Mg2Cd5Te7 (R3m, rhombohedral)
functional: r²SCAN
formation enthalpy: -0.71 eV per atom

ordered Hg0.2Mg0.8S0.4Te0.6 (R3m, rhombohedral)
functional: r2SCAN+rVV10
remark: doubtful: it includes the strain energy of another functional's geometry
formation enthalpy: -1.04 eV per atom